Relaxed structures from a DFT study of Cd on Ga's site at the Ga core of the 90° Shockley partial in GaAs (F-43m)

They can include metastable forms and reference structures, such as a clean host or a free molecule. Learned potentials proposed many of the starting structures, and made any amorphous part.

The defect in the dipole's cell (As288CdGa287, net moment 1 μB), relaxed in r2SCAN:
576
Lattice="19.6274 -19.6999 0.0151 21.968 19.6999 -0.0305 0 0 16.0337" pbc="T T T"
As 20.441 -16.828 0.022
Ga 22.73 -15.996 0.023
As 15.679 -13.541 0.018
As 22.625 -13.539 0.015
Ga 17.999 -12.719 0.019
Ga 24.904 -12.673 0.007
As 10.977 -10.264 0.027
As 17.967 -10.257 0.013
As 24.875 -10.231 0.002
Ga 13.31 -9.433 0.007
Ga 20.286 -9.44 0.01
As 20.32 -6.98 0.006
As 27.195 -6.976 -0.003
Ga 15.696 -6.165 0.004
Ga 22.637 -6.152 0.002
Ga 29.5 -6.191 0.011
Ga 8.602 -6.122 0.024
As 8.521 -3.662 0.024
As 15.825 -3.702 0.002
As 22.757 -3.692 -0.001
As 29.552 -3.741 0.002
Ga 3.828 -2.866 0.025
Ga 18.186 -2.88 -0.001
As 18.517 -0.431 0
Ga 1.137 0.416 0.037
Ga 8.077 0.404 0.038
Ga 14.366 0.661 0.025
As 35.445 2.818 0.008
As 21.132 2.871 -0.007
Ga 16.613 3.744 -0.011
Ga 23.471 3.709 -0.007
Ga 37.755 3.699 -0.003
As 30.598 6.097 0.027
As 16.685 6.181 -0.003
As 23.578 6.164 -0.003
Ga 32.936 6.945 0.003
Ga 18.992 6.984 -0.008
Ga 25.912 6.975 0.003
As 12.133 9.426 -0.016
As 19.015 9.432 -0.002
As 25.947 9.437 0
Ga 14.43 10.217 0.016
Ga 21.317 10.262 -0.007
Ga 28.274 10.258 0.012
As 21.284 12.717 -0.009
As 28.253 12.724 -0.001
Ga 16.688 13.474 -0.014
Ga 23.588 13.543 -0.008
As 23.489 15.998 -0.014
Ga 18.853 16.799 -0.017
As 3.487 -0.414 0.094
Ga 30.587 3.609 0.073
As 14.405 12.65 0.052
Ga 31.861 -3.005 0.178
As 32.409 -0.627 0.653
Cd 11.138 0.597 1.736
As 34.714 -0.601 1.775
As 12.196 -3.593 1.872
As 28.777 -0.464 1.948
Ga 24.314 0.427 1.94
As 16.986 -16.824 2.02
Ga 19.289 -15.991 2.025
As 19.171 -13.538 2.019
As 26.047 -13.502 1.995
Ga 14.469 -12.758 2.023
Ga 21.475 -12.717 2.016
As 14.464 -10.275 2.017
As 21.438 -10.261 2.01
As 28.299 -10.233 1.99
Ga 30.612 -9.49 1.998
Ga 9.813 -9.407 2.035
Ga 16.797 -9.446 2.019
Ga 23.738 -9.429 2.009
As 30.605 -7.067 2.001
As 16.836 -6.976 2.022
As 23.766 -6.977 2.004
As 9.82 -6.915 2.026
Ga 19.172 -6.162 2.011
Ga 26.069 -6.161 1.999
Ga 12.164 -6.077 1.958
As 5.048 -3.663 2.036
As 19.298 -3.699 2.014
As 26.164 -3.708 1.995
Ga 35.113 -3.012 2.002
Ga 14.616 -2.873 1.966
Ga 21.637 -2.861 1.999
Ga 28.471 -2.918 2.006
As 21.956 -0.413 1.986
Ga 17.425 0.422 1.998
Ga 39.288 0.424 1.983
As 4.252 2.872 2.01
As 17.68 2.871 1.997
As 24.63 2.873 1.987
As 10.887 3.13 1.964
Ga 34.155 3.56 2.012
Ga 20.004 3.7 1.994
Ga 27.009 3.667 1.998
Ga 6.503 3.756 1.974
Ga 13.167 3.828 2.036
As 27.083 6.137 2.001
As 34.1 6.063 1.999
As 13.268 6.247 1.999
As 20.115 6.154 1.998
Ga 29.435 6.935 2.038
Ga 8.692 7.041 1.955
Ga 15.568 6.998 2.01
Ga 22.43 6.988 2
As 15.58 9.429 2.018
As 22.47 9.445 2
As 29.458 9.423 2.016
Ga 17.87 10.248 2.003
Ga 24.788 10.272 2.002
As 17.834 12.692 2.001
As 24.768 12.734 1.999
Ga 20.12 13.526 1.995
Ga 27.089 13.572 2.007
As 20.014 15.977 1.985
Ga 22.294 16.815 1.986
As 21.98 19.271 1.993
Ga 32.893 -6.29 2.096
Ga 7.373 -2.785 2.072
As 15.057 -0.421 2.05
Ga 4.71 0.429 2.066
As 31.708 2.763 2.12
As 32.863 -3.867 2.197
As 7.127 -0.319 2.189
Ga 31.049 0.377 2.405
As 11.786 -0.485 3.946
As 38.11 -0.433 3.936
Ga 27.654 0.396 3.922
Ga 35.727 0.404 3.882
As 20.446 -16.828 4.026
Ga 22.736 -15.996 4.03
As 15.677 -13.552 4.021
As 22.62 -13.545 4.02
Ga 17.998 -12.727 4.02
Ga 24.908 -12.716 4.014
As 10.978 -10.275 4.033
As 17.97 -10.267 4.017
As 24.863 -10.27 4.01
Ga 27.153 -9.457 4
Ga 13.301 -9.407 4.013
Ga 20.287 -9.445 4.013
As 20.325 -6.986 4.009
As 27.155 -7.027 4.003
As 13.316 -6.917 3.996
Ga 29.466 -6.312 4.004
Ga 22.637 -6.152 4.005
Ga 15.668 -6.122 4.018
Ga 8.667 -6.027 4.041
As 29.465 -3.9 3.994
As 36.241 -3.762 4.025
As 22.756 -3.697 3.999
As 15.754 -3.646 4.019
Ga 3.797 -2.875 4.025
Ga 11.175 -2.851 3.986
Ga 18.139 -2.86 4.006
Ga 25.072 -2.869 3.996
As 3.481 -0.418 4.013
As 18.461 -0.41 4.041
As 25.345 -0.418 3.974
Ga 1.153 0.418 3.999
Ga 20.83 0.423 3.998
As 28.146 2.825 4.023
As 35.42 2.849 4.002
As 14.271 2.882 3.989
As 21.134 2.871 3.994
As 7.567 3.009 4.018
Ga 16.573 3.694 4.01
Ga 23.477 3.703 3.99
Ga 37.753 3.689 3.986
Ga 9.81 3.906 3.997
As 16.674 6.145 4.01
As 23.587 6.164 3.998
As 9.819 6.314 3.981
Ga 32.938 6.931 4.011
Ga 12.128 7.037 4.005
Ga 18.977 6.967 4.005
Ga 25.922 6.984 4.001
As 19.009 9.417 4.003
As 12.129 9.461 4.005
As 25.965 9.454 4.003
Ga 14.438 10.21 4.031
Ga 21.309 10.253 4.004
Ga 28.297 10.29 4.013
As 21.275 12.708 4
As 28.302 12.774 4.007
Ga 16.69 13.492 4.013
Ga 23.578 13.534 3.999
As 23.468 15.988 3.992
Ga 18.86 16.817 3.984
As 8.69 -3.521 4.054
Ga 14.025 0.43 4.114
Ga 30.574 3.599 4.119
As 30.593 6.088 4.068
As 14.423 12.634 4.064
Ga 31.688 -3.032 4.196
Ga 8.108 0.626 4.322
As 31.183 -0.641 4.695
Ga 10.301 0.604 5.47
As 28.867 -0.602 5.786
As 34.8 -0.472 5.934
Ga 39.275 0.413 5.945
As 10.921 2.952 5.93
As 16.963 -16.832 6.025
Ga 19.272 -16.004 6.028
As 19.161 -13.548 6.027
As 26.036 -13.493 6.038
Ga 14.507 -12.718 6.025
Ga 21.466 -12.725 6.025
As 21.429 -10.269 6.02
As 14.483 -10.249 6.013
As 28.295 -10.218 6.016
Ga 30.606 -9.465 6.027
Ga 9.813 -9.413 6.038
Ga 16.811 -9.434 6.017
Ga 23.729 -9.439 6.011
As 16.849 -6.97 6.006
As 23.753 -6.989 6.01
As 30.602 -7.039 6.031
As 9.824 -6.924 6.042
Ga 19.181 -6.157 6.008
Ga 26.055 -6.186 6.008
Ga 12.177 -6.104 6.04
As 5 -3.704 6.025
As 19.305 -3.698 5.996
As 26.127 -3.743 6.007
Ga 28.427 -2.999 5.978
Ga 21.642 -2.862 6
Ga 35.082 -2.933 6.011
Ga 7.302 -2.817 6.033
As 21.957 -0.414 5.993
Ga 24.285 0.439 5.987
As 4.226 2.877 6.03
As 17.693 2.865 6.01
As 24.61 2.883 6.002
Ga 13.207 3.742 5.998
Ga 20.011 3.693 6.001
Ga 26.975 3.694 5.999
Ga 34.234 3.676 6.039
Ga 6.482 3.765 6.039
As 20.119 6.15 6.006
As 34.152 6.141 6.015
As 13.249 6.184 5.993
As 27.071 6.156 6.012
Ga 15.55 6.972 6.016
Ga 22.433 6.978 6.003
Ga 29.419 6.961 6.045
Ga 8.684 7.055 5.997
As 15.573 9.409 6.031
As 22.467 9.435 6.006
As 29.452 9.439 6.025
Ga 17.868 10.23 6.008
Ga 24.783 10.256 6.007
As 17.84 12.673 6.005
As 24.752 12.714 6.003
Ga 20.12 13.531 6.002
Ga 27.067 13.541 6.005
As 20.015 15.987 5.993
Ga 22.298 16.824 5.996
As 22.004 19.284 5.975
Ga 32.9 -6.276 6.077
As 32.867 -3.848 6.141
As 12.234 -3.63 6.056
Ga 14.63 -2.8 6.06
As 6.759 -0.401 6.101
Ga 4.478 0.414 6.067
Ga 17.335 0.42 6.074
As 31.905 2.815 6.134
As 14.963 -0.346 6.207
Ga 32.543 0.423 6.411
As 10.157 -0.4 7.728
Ga 10.807 -2.792 7.935
As 25.474 -0.414 7.939
Ga 27.869 0.413 7.889
Ga 35.933 0.377 7.909
Ga 9.859 3.791 7.95
As 20.427 -16.83 8.039
Ga 22.711 -15.995 8.039
As 15.68 -13.544 8.033
As 22.616 -13.537 8.032
Ga 17.999 -12.721 8.033
Ga 24.893 -12.669 8.025
As 10.979 -10.268 8.045
As 17.968 -10.259 8.025
As 24.87 -10.226 8.021
Ga 13.316 -9.447 8.028
Ga 20.285 -9.439 8.023
Ga 27.167 -9.406 8.015
As 13.362 -6.978 8.012
As 20.32 -6.979 8.017
As 27.191 -6.967 8.018
Ga 15.703 -6.157 8.018
Ga 29.5 -6.188 8.029
Ga 8.592 -6.13 8.043
Ga 22.636 -6.15 8.015
As 36.231 -3.787 8
As 8.499 -3.672 8.047
As 15.833 -3.698 8.008
As 22.756 -3.69 8.008
As 29.552 -3.738 8.019
Ga 3.812 -2.87 8.042
Ga 18.19 -2.877 8.012
Ga 25.075 -2.854 8.004
As 18.549 -0.432 8.005
As 38.24 -0.437 7.98
Ga 20.862 0.424 7.995
As 35.446 2.816 8.025
As 7.62 2.886 8.015
As 21.14 2.872 8.007
As 28.175 2.854 7.983
As 14.358 3.008 8.008
Ga 23.474 3.709 8.008
Ga 37.756 3.697 8.012
Ga 16.638 3.762 8.011
As 30.597 6.095 8.043
As 9.829 6.225 7.974
As 16.708 6.194 8.017
As 23.58 6.163 8.013
Ga 32.936 6.942 8.021
Ga 12.126 7.001 7.995
Ga 19.003 6.998 8.011
Ga 25.912 6.974 8.019
As 12.128 9.427 8.002
As 19.022 9.442 8.015
As 25.945 9.434 8.017
Ga 14.428 10.216 8.034
Ga 21.321 10.267 8.01
Ga 28.272 10.253 8.03
As 21.282 12.719 8.008
As 28.244 12.718 8.018
Ga 16.688 13.474 8.003
Ga 23.585 13.542 8.009
As 23.478 15.995 8.003
Ga 18.854 16.8 7.999
As 3.456 -0.419 8.106
Ga 1.118 0.413 8.052
Ga 7.872 0.403 8.107
Ga 30.585 3.608 8.088
As 14.404 12.65 8.069
Ga 31.863 -3.005 8.195
Ga 13.876 0.626 8.261
As 32.411 -0.626 8.671
Ga 11.644 0.621 9.325
As 34.717 -0.601 9.789
As 12.243 -3.585 9.877
As 10.963 2.942 9.928
As 16.982 -16.825 10.04
Ga 19.283 -15.992 10.045
As 19.168 -13.538 10.037
As 26.036 -13.495 10.011
Ga 14.471 -12.766 10.041
Ga 21.47 -12.715 10.035
As 14.47 -10.286 10.035
As 21.434 -10.259 10.027
As 28.296 -10.236 10.006
Ga 16.802 -9.453 10.033
Ga 30.607 -9.489 10.014
Ga 23.733 -9.425 10.027
As 30.603 -7.065 10.019
As 16.845 -6.984 10.03
As 23.762 -6.972 10.021
As 9.829 -6.909 10.04
Ga 19.179 -6.165 10.026
Ga 26.064 -6.151 10.017
Ga 12.178 -6.071 9.968
As 19.309 -3.704 10.023
As 26.159 -3.699 10.011
Ga 35.113 -3.013 10.019
Ga 21.645 -2.86 10.014
Ga 28.468 -2.916 10.021
Ga 14.679 -2.821 9.983
As 28.77 -0.461 9.962
As 15.22 -0.407 10.028
As 21.977 -0.412 9.992
Ga 17.505 0.416 10.02
Ga 24.325 0.429 9.953
Ga 39.288 0.422 10.005
As 4.229 2.873 10.026
As 17.717 2.871 10.01
As 24.633 2.876 10.004
Ga 34.154 3.558 10.029
Ga 20.022 3.704 10.014
Ga 27.01 3.669 10.015
Ga 6.475 3.765 9.984
Ga 13.2 3.837 9.974
As 27.085 6.139 10.018
As 34.1 6.06 10.016
As 20.126 6.157 10.015
As 13.265 6.252 10.015
Ga 8.688 7.036 9.966
Ga 15.57 6.996 10.019
Ga 22.436 6.99 10.017
As 15.579 9.428 10.034
As 22.471 9.446 10.017
As 29.461 9.426 10.033
Ga 17.87 10.249 10.019
Ga 24.787 10.27 10.02
As 17.833 12.693 10.019
As 24.762 12.729 10.017
Ga 20.119 13.526 10.013
Ga 27.079 13.563 10.025
As 20.011 15.977 10.004
Ga 22.291 16.815 10.006
As 21.98 19.272 10.021
Ga 9.817 -9.402 10.051
Ga 32.892 -6.29 10.113
As 5.026 -3.676 10.054
Ga 7.342 -2.8 10.092
Ga 4.632 0.424 10.101
As 31.706 2.762 10.136
Ga 29.436 6.937 10.055
As 32.862 -3.867 10.215
As 7.002 -0.349 10.236
Ga 31.044 0.377 10.42
As 11.783 -0.371 11.626
Ga 11.195 -2.764 11.932
Ga 27.653 0.398 11.94
Ga 35.724 0.404 11.901
Ga 9.831 3.834 11.94
As 20.442 -16.828 12.048
As 15.678 -13.554 12.042
As 22.615 -13.543 12.039
Ga 17.997 -12.727 12.04
Ga 24.902 -12.713 12.031
As 10.98 -10.275 12.048
As 17.97 -10.268 12.036
As 24.86 -10.266 12.027
Ga 27.149 -9.451 12.011
Ga 13.305 -9.412 12.026
Ga 20.287 -9.445 12.033
As 20.325 -6.986 12.028
As 27.152 -7.022 12.017
As 13.328 -6.925 12
Ga 29.464 -6.311 12.021
Ga 22.636 -6.151 12.025
Ga 15.683 -6.14 12.028
Ga 8.677 -6.011 12.049
As 29.462 -3.9 12.01
As 36.239 -3.763 12.043
As 15.789 -3.672 12.02
As 22.756 -3.695 12.019
Ga 3.793 -2.877 12.049
Ga 18.168 -2.87 12.024
Ga 25.072 -2.864 12.015
As 18.558 -0.425 12.041
As 25.343 -0.414 11.996
As 38.107 -0.433 11.957
Ga 1.143 0.418 12.038
Ga 14.063 0.423 11.982
Ga 20.894 0.424 12.023
As 28.147 2.827 12.041
As 35.419 2.848 12.02
As 14.287 2.884 11.957
As 21.15 2.876 12.017
As 7.559 3.008 12.009
Ga 16.583 3.697 12.002
Ga 23.487 3.708 12.012
Ga 37.753 3.688 12.007
As 16.679 6.147 12.019
As 23.594 6.168 12.017
As 9.832 6.26 11.959
Ga 32.939 6.931 12.028
Ga 12.124 7.037 12.01
Ga 18.981 6.969 12.016
Ga 25.927 6.989 12.019
As 19.01 9.419 12.019
As 12.124 9.459 12.021
As 25.97 9.458 12.02
Ga 14.436 10.207 12.045
Ga 21.31 10.254 12.02
Ga 28.303 10.297 12.029
As 21.275 12.708 12.018
As 28.31 12.782 12.021
Ga 16.688 13.49 12.03
Ga 23.576 13.533 12.018
As 23.465 15.987 12.012
Ga 18.858 16.816 12.003
Ga 22.73 -15.994 12.051
As 8.708 -3.5 12.053
As 3.468 -0.42 12.071
Ga 30.573 3.6 12.137
As 30.594 6.09 12.085
As 14.421 12.632 12.081
Ga 31.685 -3.032 12.213
Ga 8.062 0.617 12.281
As 31.178 -0.64 12.712
Ga 10.32 0.644 13.247
As 28.865 -0.604 13.803
As 10.902 2.955 13.926
Ga 13.176 3.741 13.924
As 16.964 -16.832 14.046
As 19.161 -13.546 14.048
As 26.042 -13.494 14.047
Ga 14.506 -12.716 14.044
Ga 21.467 -12.725 14.046
As 21.429 -10.269 14.04
As 14.482 -10.247 14.031
As 28.299 -10.226 14.013
Ga 30.606 -9.466 14.042
Ga 16.813 -9.437 14.037
Ga 23.729 -9.439 14.03
As 16.85 -6.975 14.028
As 23.752 -6.989 14.03
As 30.601 -7.04 14.047
Ga 19.183 -6.161 14.031
Ga 26.055 -6.187 14.026
Ga 12.179 -6.09 14.022
As 5.016 -3.697 14.04
As 19.312 -3.703 14.024
As 26.126 -3.743 14.026
As 12.238 -3.605 14.012
Ga 28.426 -3.001 13.996
Ga 21.649 -2.863 14.025
Ga 35.08 -2.933 14.029
Ga 7.326 -2.814 14.04
As 34.795 -0.472 13.951
As 15.052 -0.421 14.039
As 21.973 -0.415 14.034
Ga 17.431 0.423 14.031
Ga 24.297 0.44 14.02
Ga 39.27 0.413 13.969
As 4.243 2.881 14.043
As 17.685 2.872 14.018
As 24.615 2.885 14.025
Ga 20.013 3.698 14.019
Ga 26.979 3.697 14.02
Ga 6.501 3.766 14.046
As 34.152 6.142 14.032
As 13.246 6.182 14.001
As 20.119 6.153 14.021
As 27.074 6.159 14.031
Ga 8.692 7.044 13.972
Ga 15.547 6.969 14.019
Ga 22.435 6.981 14.02
As 15.571 9.407 14.045
As 22.469 9.437 14.022
As 29.455 9.444 14.041
Ga 17.867 10.227 14.023
Ga 24.786 10.259 14.024
As 17.84 12.671 14.023
As 24.757 12.718 14.02
Ga 20.119 13.53 14.02
Ga 27.074 13.548 14.019
As 20.015 15.985 14.012
Ga 22.298 16.824 14.017
As 21.997 19.283 14.008
Ga 19.274 -16.002 14.05
Ga 9.816 -9.406 14.051
As 9.829 -6.914 14.05
Ga 32.899 -6.276 14.094
Ga 14.646 -2.878 14.054
As 6.823 -0.395 14.139
Ga 4.523 0.422 14.1
Ga 34.233 3.677 14.056
Ga 29.421 6.965 14.063
As 32.865 -3.849 14.158
As 31.904 2.816 14.151
Ga 32.539 0.423 14.428
As 10.443 -0.39 15.526
Ga 10.832 -2.789 15.907
Ga 27.875 0.412 15.912
Ga 35.927 0.377 15.928
Ga 9.843 3.845 15.947
Ga 27.174 -9.418 16.023
As 13.347 -6.958 16.019
As 36.23 -3.787 16.017
Ga 25.078 -2.857 16.026
As 25.481 -0.417 15.967
As 38.232 -0.439 15.999
Ga 20.848 0.424 16.024
As 7.641 2.878 16.022
As 28.178 2.854 16.002
As 14.258 3.042 16.014
As 9.823 6.265 15.97
Ga 12.13 6.998 16.009
